Compound; Space group; System; Functional; Remark; Result
AlN; -; Ca-Ti pair (Ca(Al)–Ti(Al)), in its lowest form at each charge; DD-r2SCAN; not checked against measurements; "relaxation volume (charge 0) 14.7 Å³; slope of the formation energy with tensile biaxial strain in the (001) plane (charge 0) -388 meV/%; slope of the formation energy with tensile strain under uniaxial stress along [100] (charge 0, minimum over orientations) -140 meV/%; slope of the formation energy with tensile strain under uniaxial stress along [100] (charge 0, maximum over orientations) -134 meV/%"
InP; -; In-site Fe (Fe(In)), in its lowest form at each charge; HSE06; -; "relaxation volume (charge -1, Fermi level at the valence band top) -10.4 Å³; relaxation volume (charge -1, Fermi level at the conduction band bottom) -24.6 Å³; slope of the formation energy with tensile biaxial strain in the (001) plane (charge -1, Fermi level at the valence band top) 42 meV/%; slope of the formation energy with tensile strain under uniaxial stress along [110] (charge -1, Fermi level at the valence band top) 21 meV/%"
zinc-blende GaP; F-43m; Y on Ga's site, in its lowest form at each charge; r2SCAN; not checked against measurements; "relaxation volume (charge 0) 19.8 Å³; slope of the formation energy with tensile biaxial strain in the (001) plane (charge 0) -125 meV/%; slope of the formation energy with tensile strain under uniaxial stress along [110] (charge 0) -61 meV/%"
4H-SiC; P63mc; B on Si's site next to a vacancy of Si, in its lowest form at each charge; r2SCAN; "the spin is unsure; the pair may not be bound; not checked against measurements"; "relaxation volume (charge -3, Fermi level at the valence band top) -2.0 Å³; relaxation volume (charge -3, Fermi level at the conduction band bottom) -3.1 Å³; slope of the formation energy with tensile biaxial strain in the (001) plane (charge -3, Fermi level at the valence band top) 170 meV/%; slope of the formation energy with tensile strain under uniaxial stress along [100] (charge -3, Fermi level at the valence band top, minimum over orientations) 38 meV/%; slope of the formation energy with tensile strain under uniaxial stress along [100] (charge -3, Fermi level at the valence band top, maximum over orientations) 94 meV/%"
alpha-quartz SiO₂; -; S-O pair (S(O)–Oᵢ), in its lowest form at each charge; DD-r2SCAN; not checked against measurements; "relaxation volume (charge -2, Fermi level at the valence band top) 59.5 Å³; relaxation volume (charge -2, Fermi level at the conduction band bottom) 18.2 Å³; slope of the formation energy with tensile biaxial strain in the (001) plane (charge -2, Fermi level at the valence band top) -261 meV/%; slope of the formation energy with tensile strain under uniaxial stress along [100] (charge -2, Fermi level at the valence band top, minimum over orientations) -143 meV/%; slope of the formation energy with tensile strain under uniaxial stress along [100] (charge -2, Fermi level at the valence band top, maximum over orientations) -57 meV/%"
corundum (Al₂O₃); -; Ca-N pair (Ca(Al)–N(O)), in its lowest form at each charge; HSE06; not checked against measurements; "relaxation volume (charge 0) 14.6 Å³; slope of the formation energy with tensile biaxial strain in the (001) plane (charge 0) -359 meV/%; slope of the formation energy with tensile strain under uniaxial stress along [100] (charge 0, minimum over orientations) -201 meV/%; slope of the formation energy with tensile strain under uniaxial stress along [100] (charge 0, maximum over orientations) -80 meV/%"
AlAs; -; Si-Si pair (Si(Al)–Si(Al)), in its lowest form at each charge; DD-r2SCAN; "the pair may not be bound; not checked against measurements"; "relaxation volume (charge +2, Fermi level at the valence band top) -7.6 Å³; relaxation volume (charge +2, Fermi level at the conduction band bottom) -13.4 Å³; slope of the formation energy with tensile biaxial strain in the (001) plane (charge +2, Fermi level at the valence band top, minimum over orientations) 37 meV/%; slope of the formation energy with tensile biaxial strain in the (001) plane (charge +2, Fermi level at the valence band top, maximum over orientations) 43 meV/%; slope of the formation energy with tensile strain under uniaxial stress along [110] (charge +2, Fermi level at the valence band top, minimum over orientations) 18 meV/%; slope of the formation energy with tensile strain under uniaxial stress along [110] (charge +2, Fermi level at the valence band top, maximum over orientations) 23 meV/%"
cubic diamond (C); -; O-Sn pair (O(C)–Sn(C)), in its lowest form at each charge; HSE06; -; "relaxation volume (charge 0) 17.7 Å³; slope of the formation energy with tensile biaxial strain in the (001) plane (charge 0, minimum over orientations) -1075 meV/%; slope of the formation energy with tensile biaxial strain in the (001) plane (charge 0, maximum over orientations) -591 meV/%; slope of the formation energy with tensile strain under uniaxial stress along [110] (charge 0, minimum over orientations) -626 meV/%; slope of the formation energy with tensile strain under uniaxial stress along [110] (charge 0, maximum over orientations) -185 meV/%"
alpha-BeO; -; Li-Li pair (Li(Be)–Li(Be)), in its lowest form at each charge; r2SCAN; not checked against measurements; "relaxation volume (charge 0) 11.3 Å³; slope of the formation energy with tensile biaxial strain in the (001) plane (charge 0) -205 meV/%; slope of the formation energy with tensile strain under uniaxial stress along [100] (charge 0, minimum over orientations) -151 meV/%; slope of the formation energy with tensile strain under uniaxial stress along [100] (charge 0, maximum over orientations) 37 meV/%"
beta-Ga₂O₃; -; Ge-Mg pair (Ge(Ga)–Mg(Ga)), in its lowest form at each charge; r2SCAN; not checked against measurements; "relaxation volume (charge 0) 1.7 Å³; slope of the formation energy with tensile biaxial strain in the (001) plane (charge 0) -34 meV/%; slope of the formation energy with tensile strain under uniaxial stress along [100] (charge 0) -18 meV/%"
hafnon (HfSiO₄); -; B-Ti pair (B(Si)–Ti(Hf)), in its lowest form at each charge; HSE06; "the pair may not be bound; not checked against measurements"; "relaxation volume (charge -3, Fermi level at the valence band top) 1.9 Å³; relaxation volume (charge -3, Fermi level at the conduction band bottom) -9.9 Å³"
GaAs; -; N-Zn pair (N(As)–Zn(Ga)), in its lowest form at each charge; r2SCAN; -; "relaxation volume (charge -1, Fermi level at the valence band top) -30.3 Å³; relaxation volume (charge -1, Fermi level at the conduction band bottom) -48.0 Å³; slope of the formation energy with tensile biaxial strain in the (001) plane (charge -1, Fermi level at the valence band top) 157 meV/%; slope of the formation energy with tensile strain under uniaxial stress along [110] (charge -1, Fermi level at the valence band top, minimum over orientations) 73 meV/%; slope of the formation energy with tensile strain under uniaxial stress along [110] (charge -1, Fermi level at the valence band top, maximum over orientations) 81 meV/%"
MgO; Fm-3m; Ga on Mg's site next to Sc on Mg's site, in its lowest form at each charge; DD-r2SCAN; not checked against measurements; "relaxation volume (charge -1, Fermi level at the valence band top) 19.0 Å³; relaxation volume (charge -1, Fermi level at the conduction band bottom) 8.6 Å³"
c-BN; -; C-S pair (C(N)–S(N)), in its lowest form at each charge; r2SCAN; not checked against measurements; "relaxation volume (charge +1, Fermi level at the valence band top) 11.1 Å³; relaxation volume (charge +1, Fermi level at the conduction band bottom) 11.6 Å³; slope of the formation energy with tensile biaxial strain in the (001) plane (charge +1, Fermi level at the valence band top, minimum over orientations) -454 meV/%; slope of the formation energy with tensile biaxial strain in the (001) plane (charge +1, Fermi level at the valence band top, maximum over orientations) -373 meV/%; slope of the formation energy with tensile strain under uniaxial stress along [110] (charge +1, Fermi level at the valence band top, minimum over orientations) -231 meV/%; slope of the formation energy with tensile strain under uniaxial stress along [110] (charge +1, Fermi level at the valence band top, maximum over orientations) -145 meV/%"
rock-salt ZrN; Fm-3m; Ta on Zr's site; PBEsol; not checked against measurements; "relaxation volume -3.2 Å³; slope of the formation energy with tensile biaxial strain in the (001) plane 86 meV/%; slope of the formation energy with tensile strain under uniaxial stress along [100] 36 meV/%"
cubic BAs; F-43m; Si-vacancy pair (Si(B)–V(B)), in its lowest form at each charge; HSE06; not checked against measurements; "relaxation volume (charge -1, Fermi level at the valence band top) 10.8 Å³; relaxation volume (charge -1, Fermi level at the conduction band bottom) 11.8 Å³; slope of the formation energy with tensile biaxial strain in the (001) plane (charge -1, Fermi level at the valence band top, minimum over orientations) -164 meV/%; slope of the formation energy with tensile biaxial strain in the (001) plane (charge -1, Fermi level at the valence band top, maximum over orientations) -117 meV/%; slope of the formation energy with tensile strain under uniaxial stress along [110] (charge -1, Fermi level at the valence band top, minimum over orientations) -114 meV/%; slope of the formation energy with tensile strain under uniaxial stress along [110] (charge -1, Fermi level at the valence band top, maximum over orientations) -1 meV/%"
sinoite (Si₂N₂O); -; Al-Al pair (Al(Si)–Al(Si)), in its lowest form at each charge; HSEsol; not checked against measurements; "relaxation volume (charge -1, Fermi level at the valence band top) 14.7 Å³; relaxation volume (charge -1, Fermi level at the conduction band bottom) 5.3 Å³"
rutile SnO2; P42/mnm; Zn on Sn's site next to a vacancy of O, in its lowest form at each charge; r2SCAN; not checked against measurements; "relaxation volume (charge +2, Fermi level at the valence band top) 1.9 Å³; relaxation volume (charge +2, Fermi level at the conduction band bottom) 19.0 Å³; slope of the formation energy with tensile biaxial strain in the (001) plane (charge +2, Fermi level at the valence band top) 50 meV/%; slope of the formation energy with tensile strain under uniaxial stress along [100] (charge +2, Fermi level at the valence band top, minimum over orientations) -21 meV/%; slope of the formation energy with tensile strain under uniaxial stress along [100] (charge +2, Fermi level at the valence band top, maximum over orientations) 41 meV/%"
Au; Fm-3m; Cl interstitial (Clᵢ), most stable site, Cl next to 4 Au; r2SCAN; rough, from a coarse k-mesh; relaxation volume 32.8 Å³
ZnTe; F-43m; Co on Zn's site, in its lowest form at each charge; DD-r2SCAN; not checked against measurements; "relaxation volume (charge -1, Fermi level at the valence band top) -6.4 Å³; relaxation volume (charge -1, Fermi level at the conduction band bottom) -23.3 Å³; slope of the formation energy with tensile biaxial strain in the (001) plane (charge -1, Fermi level at the valence band top) 18 meV/%; slope of the formation energy with tensile strain under uniaxial stress along [110] (charge -1, Fermi level at the valence band top, minimum over orientations) 4 meV/%; slope of the formation energy with tensile strain under uniaxial stress along [110] (charge -1, Fermi level at the valence band top, maximum over orientations) 14 meV/%"
Si; -; Au-H pair (Au(Si)–Hᵢ), in its lowest form at each charge; r2SCAN; -; "relaxation volume (charge +1, Fermi level at the valence band top) 6.5 Å³; relaxation volume (charge +1, Fermi level at the conduction band bottom) 3.6 Å³; slope of the formation energy with tensile biaxial strain in the (001) plane (charge +1, Fermi level at the valence band top, minimum over orientations) -177 meV/%; slope of the formation energy with tensile biaxial strain in the (001) plane (charge +1, Fermi level at the valence band top, maximum over orientations) 14 meV/%; slope of the formation energy with tensile strain under uniaxial stress along [110] (charge +1, Fermi level at the valence band top, minimum over orientations) -122 meV/%; slope of the formation energy with tensile strain under uniaxial stress along [110] (charge +1, Fermi level at the valence band top, maximum over orientations) 18 meV/%"
quartz-type GeO₂; -; P-vacancy pair (P(Ge)–V(Ge)), in its lowest form at each charge; HSE06; "depends on the cell's size; not checked against measurements"; "relaxation volume (charge -1, Fermi level at the valence band top) -40.4 Å³; relaxation volume (charge -1, Fermi level at the conduction band bottom) -49.3 Å³; slope of the formation energy with tensile biaxial strain in the (001) plane (charge -1, Fermi level at the valence band top) 186 meV/%; slope of the formation energy with tensile strain under uniaxial stress along [100] (charge -1, Fermi level at the valence band top, minimum over orientations) -47 meV/%; slope of the formation energy with tensile strain under uniaxial stress along [100] (charge -1, Fermi level at the valence band top, maximum over orientations) 175 meV/%"
GaN; -; Ca-Sn pair (Ca(Ga)–Sn(Ga)), in its lowest form at each charge; DD-r2SCAN; not checked against measurements; "relaxation volume (charge +1, Fermi level at the valence band top) 17.5 Å³; relaxation volume (charge +1, Fermi level at the conduction band bottom) 23.5 Å³; slope of the formation energy with tensile biaxial strain in the (001) plane (charge +1, Fermi level at the valence band top) -430 meV/%; slope of the formation energy with tensile strain under uniaxial stress along [100] (charge +1, Fermi level at the valence band top, minimum over orientations) -148 meV/%; slope of the formation energy with tensile strain under uniaxial stress along [100] (charge +1, Fermi level at the valence band top, maximum over orientations) -143 meV/%"
CaF₂; Fm-3m; Na-Na pair (Na(Ca)–Na(Ca)), in its lowest form at each charge; DD-r2SCAN; "the spin is unsure; not checked against measurements"; relaxation volume (charge 0) 3.8 Å³